DFT results

Co₃FeMn₂Si₆ (space group C2/m) by r²SCAN => transverse acoustic velocity v_T in polycrystalline form 3.968 km s⁻¹, Debye temperature (elastic) 607.8 K
Sn₂InCu₆Rh₃ (space group C2/m) by MACE-MPA-0 (machine-learned potential) => transverse acoustic velocity v_T in polycrystalline form 2.396 km s⁻¹, Debye temperature (elastic) 327.2 K
Cu3Al2GaS6 (space group C2/m) by GGA-PBEsol => transverse acoustic velocity v_T in polycrystalline form 2.484 km s⁻¹, Debye temperature (elastic) 315.3 K
BiCdBaK₂Sb (space group I2₁2₁2₁) by r²SCAN => transverse acoustic velocity v_T in polycrystalline form 1.297 km s⁻¹, Debye temperature (elastic) 125.8 K
WMo (space group Cmmm) by GGA-PBEsol => transverse acoustic velocity v_T in polycrystalline form 3.066 km s⁻¹, Debye temperature (elastic) 408.4 K
Co₅Cr (space group P6̄2m) by GGA-PBEsol (remark: doubtful) => transverse acoustic velocity v_T in polycrystalline form 3.881 km s⁻¹, Debye temperature (elastic) 591.5 K
InAlNi₈Sc₂ (space group Immm) by HSE => transverse acoustic velocity v_T in polycrystalline form 2.963 km s⁻¹, Debye temperature (elastic) 412.2 K
GaAlIn₂Se₄ (space group P1) by SevenNet-l3i5 (machine-learned potential) => transverse acoustic velocity v_T in polycrystalline form 1.525 km s⁻¹, Debye temperature (elastic) 166.1 K
Al₄InBP₆ (space group P3m1) by GGA-PBEsol => transverse acoustic velocity v_T in polycrystalline form 3.784 km s⁻¹, Debye temperature (elastic) 464.9 K
Sb₂GeO₅ (space group Cmc2₁) by GGA-PBEsol => transverse acoustic velocity v_T in polycrystalline form 2.370 km s⁻¹, Debye temperature (elastic) 325.4 K
Bi₂Zn₂MgCaN₆ (space group P1) by GGA-PBEsol => transverse acoustic velocity v_T in polycrystalline form 2.522 km s⁻¹, Debye temperature (elastic) 343.0 K
NiYSe (space group Amm2) by HSE => transverse acoustic velocity v_T in polycrystalline form 2.965 km s⁻¹, Debye temperature (elastic) 375.4 K
FeSn4 (space group I4/mmm) by GGA-PBEsol => transverse acoustic velocity v_T in polycrystalline form 2.386 km s⁻¹, Debye temperature (elastic) 279.7 K
AlWS₄ (space group P2₁/c) by r²SCAN => transverse acoustic velocity v_T in polycrystalline form 3.320 km s⁻¹, Debye temperature (elastic) 413.5 K
Ni₂BaGe₂O₇ (space group I4/mmm) by GGA-PBEsol (remark: not the ground state) => transverse acoustic velocity v_T in polycrystalline form 3.679 km s⁻¹, Debye temperature (elastic) 554.6 K
Mg2Au4Se5S3 (space group P1) by PET-OMat-S (machine-learned potential) => transverse acoustic velocity v_T in polycrystalline form 1.742 km s⁻¹, Debye temperature (elastic) 207.7 K
VSr₃O₄ (space group P2/c) by GGA-PBEsol => transverse acoustic velocity v_T in polycrystalline form 3.474 km s⁻¹, Debye temperature (elastic) 470.6 K, harmonic mean of the directional hole effective masses 3.782 m_0
Sr₃BaAsSe₂I (space group Pm) by PET-OMat-S+D3(BJ) (machine-learned potential) => transverse acoustic velocity v_T in polycrystalline form 2.220 km s⁻¹, Debye temperature (elastic) 227.2 K
Pb₂RuSrO₆ (space group R3̄) by GGA-PBEsol => transverse acoustic velocity v_T in polycrystalline form 2.043 km s⁻¹, Debye temperature (elastic) 279.8 K
Li2CaI4 (space group Cmmm) by GGA-PBEsol => transverse acoustic velocity v_T in polycrystalline form 1.561 km s⁻¹, Debye temperature (elastic) 163.4 K
Mn8C3N (space group C2/m) by PET-OMat-S (machine-learned potential) => transverse acoustic velocity v_T in polycrystalline form 3.692 km s⁻¹, Debye temperature (elastic) 570.6 K
Nb₅TaK₂O₁₆ (space group P1) by GGA-PBEsol (remark: doubtful: the cell isn't fully relaxed) => transverse acoustic velocity v_T in polycrystalline form 3.017 km s⁻¹, Debye temperature (elastic) 424.9 K
Au₃Ag₅V₂ (space group Amm2) by SevenNet-0 (machine-learned potential) (remark: doubtful: it relaxed to a cell whose proportions differ from the given one's by over 8%) => transverse acoustic velocity v_T in polycrystalline form 1.488 km s⁻¹, Debye temperature (elastic) 194.9 K
Y3Hf2ZrP6 (space group C2/m) by PET-MAD-S 1.6 (machine-learned potential) => transverse acoustic velocity v_T in polycrystalline form 3.234 km s⁻¹, Debye temperature (elastic) 392.1 K
Zr₄SiGe₃ (space group Pm) by PET-MAD-S 1.6 (machine-learned potential) => transverse acoustic velocity v_T in polycrystalline form 3.171 km s⁻¹, Debye temperature (elastic) 395.8 K
SnHgAg₂Se₂S₂ (space group C2) by PET-OMAD-S+D3(BJ) (machine-learned potential) => transverse acoustic velocity v_T in polycrystalline form 1.356 km s⁻¹, Debye temperature (elastic) 157.2 K
LuAlSi2O7 (space group C2) by MACE-MPA-0 (machine-learned potential) => transverse acoustic velocity v_T in polycrystalline form 3.838 km s⁻¹, Debye temperature (elastic) 573.1 K
PbZrSr₂O₆ (space group Pm) by GGA-PBEsol => transverse acoustic velocity v_T in polycrystalline form 2.204 km s⁻¹, Debye temperature (elastic) 276.8 K
Ca3LaFe4C4 (space group I4mm) by PET-OMat-S (machine-learned potential) => transverse acoustic velocity v_T in polycrystalline form 3.320 km s⁻¹, Debye temperature (elastic) 426.5 K
CdSrBaB₂O₆ (space group Cm) by SevenNet-0 (machine-learned potential) => transverse acoustic velocity v_T in polycrystalline form 2.509 km s⁻¹, Debye temperature (elastic) 350.1 K
CdMg₃Ti₈ (space group C2/m) by r²SCAN => transverse acoustic velocity v_T in polycrystalline form 3.276 km s⁻¹, Debye temperature (elastic) 409.7 K
Ga₂La₄Si₅Ge (space group C2) by SevenNet-0 (machine-learned potential) => transverse acoustic velocity v_T in polycrystalline form 1.893 km s⁻¹, Debye temperature (elastic) 225.3 K